1. SnGe3O8 [C222, orthorhombic]: rigid-ion Morse (force field) energy of mixing from SnO2 and GeO2 in the I41/amd structure 23.18 meV/atom